DFT results

## the reaction Al(acac)(CH3)2* → Al(acac)(CH3)* + CH3* on Al/Co-terminated CoAl(110), acac: acetylacetonate
harmonic transition-state theory on RPBE//rev-vdW-DF2 results
remark: the program warned about an electronic state
log10 of the backward rate constant in site⁻¹ s⁻¹ at 300 °C and unit coverages: 6.4
common logarithm of the reaction probability per molecule striking the surface from the gas at 300 °C: -14.2

## reaction Al(hfac)(CH3)2* → Al(hfac)(CH3)* + CH3* on Rh(111), hfac: hexafluoroacetylacetonate
harmonic transition-state theory on RPBE//rev-vdW-DF2 results
remark: the barrier may be far too high, as the path may not begin at the reactant's lowest pose; the path may not begin at the reactant's pose
log10 of the backward rate constant in site⁻¹ s⁻¹ at 300 °C and unit coverages: 5.4
common logarithm of the reaction probability per molecule striking the surface from the gas at 300 °C: -13.4

## N–O bond cleavage in adsorbed NO, leaving N* and O*, on NiSi2(111) with Si termination
harmonic transition-state theory on RPBE//rev-vdW-DF2 results
log10 of the backward rate constant in site⁻¹ s⁻¹ at 300 °C and unit coverages: -2.4

## formation of TiF3* and HF* from TiF4* and H* on the Si-terminated (021) surface of C49-TiSi2 (lattice constants a < c < b)
harmonic transition-state theory on optB88-vdW//rev-vdW-DF2 results
remark: the same calculation in rev-vdW-DF2 missed its lab check on barriers; the surface itself rearranges; only an estimate, as no saddle converged
log10 of the backward rate constant in site⁻¹ s⁻¹ at 300 °C and unit coverages: 3.5

## MoF6(ads) → MoF5(ads) + F(ads) on the Mo(110) surface
harmonic transition-state theory on RPBE//rev-vdW-DF2 results
remark: the saddle is mainly another motion than the bond's breaking
log10 of the backward rate constant in site⁻¹ s⁻¹ at 300 °C and unit coverages: -2.8
common logarithm of the reaction probability per molecule striking the surface from the gas at 300 °C: 0.0

## reaction TaCp(CO)4* → TaCp(CO)3* + CO* on Al-terminated Al3Ta(110)
harmonic transition-state theory on RPBE//rev-vdW-DF2 results
log10 of the backward rate constant in site⁻¹ s⁻¹ at 300 °C and unit coverages: -0.4
common logarithm of the reaction probability per molecule striking the surface from the gas at 300 °C: -19.1

## the reaction chd* → cyclo[CH2CHCHCHCHCH]* + H* on Ru(10-11), chd: 1,3-cyclohexadiene
harmonic transition-state theory on rev-vdW-DF2 results
remark: this method missed its lab check on barriers
log10 of the backward rate constant in site⁻¹ s⁻¹ at 300 °C and unit coverages: 5.8
common logarithm of the reaction probability per molecule striking the surface from the gas at 300 °C: 0.0

## conversion of Al(N(CH3)2)3* and Ti(CH3)Cl3* to Al(N(CH3)2)3Cl* and Ti(CH3)Cl2* on aluminum-terminated γ-TiAl(110)
harmonic transition-state theory on RPBE//rev-vdW-DF2 results
remark: may include the slab's own magnetism
log10 of the backward rate constant in site⁻¹ s⁻¹ at 300 °C and unit coverages: 6.6

## *RhF6 + *H → *RhF5 + *HF on the mixed Al/Rh-terminated RhAl(110) surface
harmonic transition-state theory on rev-vdW-DF2 results
remark: this method missed its lab check on barriers; the surface itself rearranges; only an estimate, as no saddle converged
log10 of the backward rate constant in site⁻¹ s⁻¹ at 300 °C and unit coverages: -8.6

## SiH3Cl(ads) → SiH2Cl(ads) + H(ads) on MoSi2(112) (tetragonal, Si termination, F precoverage 14.5 nm⁻²), cell cross-section 1.24 nm^2
harmonic transition-state theory on rev-vdW-DF2 results
remark: this method missed its lab check on clean surfaces' barriers; the surface itself rearranges; the layer rearranges into a higher form than its reference, and a lower one may exist; the layer has a lower arrangement that the search missed; may include a further rebuilding of the surface
log10 of the backward rate constant in site⁻¹ s⁻¹ at 300 °C and unit coverages: 1.5

## *CHOH → *COH + *H on NbSi2(10-12) (Si-terminated)
harmonic transition-state theory on optB88-vdW//rev-vdW-DF2 results
remark: the same calculation in rev-vdW-DF2 missed its lab check on barriers
log10 of the backward rate constant in site⁻¹ s⁻¹ at 300 °C and unit coverages: 6.5

## SiH3F(ads) → SiH3(ads) + F(ads) on the Ir(111) surface
harmonic transition-state theory on r2SCAN+rVV10//rev-vdW-DF2 results
remark: the same calculation in rev-vdW-DF2 missed its lab check on barriers; it probably has a faster way to split; only an estimate, as no saddle converged; a reactant or product has no intact minimum
log10 of the backward rate constant in site⁻¹ s⁻¹ at 300 °C and unit coverages: 13.1

## the reaction CH3O* → CH3* + O* on Si/Ti-terminated Ti5Si3(0001)
harmonic transition-state theory on r2SCAN+rVV10//rev-vdW-DF2 results
remark: the same calculation in rev-vdW-DF2 missed its lab check on barriers; run without spin, with rev-vdW-DF2's change with spin added; the program warned about an electronic state; an adsorbed atom has sunk below the surface
log10 of the backward rate constant in site⁻¹ s⁻¹ at 300 °C and unit coverages: -20.1

## SiCl2I2* → SiCl2I* + I* on the Si-terminated tetragonal WSi2(112) surface
harmonic transition-state theory on rev-vdW-DF2 results
remark: this method missed its lab check on barriers
log10 of the backward rate constant in site⁻¹ s⁻¹ at 300 °C and unit coverages: 6.7
common logarithm of the reaction probability per molecule striking the surface from the gas at 300 °C: 0.0

## the reaction WO2Br2* → WO2Br* + Br* on W(110)
harmonic transition-state theory on rev-vdW-DF2 results
remark: this method missed its lab check on barriers
log10 of the backward rate constant in site⁻¹ s⁻¹ at 300 °C and unit coverages: 7.4
common logarithm of the reaction probability per molecule striking the surface from the gas at 300 °C: 0.0

## *SiI3N(C(CH3)(NCH3))(CH3) → *SiI2N(C(CH3)(NCH3))(CH3) + *I on CoSi(100) (Co/Si-term.)
harmonic transition-state theory on optB88-vdW//rev-vdW-DF2 results
remark: the same calculation in rev-vdW-DF2 missed its lab check on barriers; the saddle is mainly another motion than the bond's breaking
log10 of the backward rate constant in site⁻¹ s⁻¹ at 300 °C and unit coverages: -2.3
common logarithm of the reaction probability per molecule striking the surface from the gas at 300 °C: 0.0